trigonal Hg2Zn2SeTe3(11-20) surface (No. 156) (4.4 Å thick film) was studied in WC, where its ionization energy equals 5.44 eV. The (010) surface of Cu2SiS3 (Imm2) (10.8 Å film) was studied in HISS, where its ionization energy equals 5.71 eV.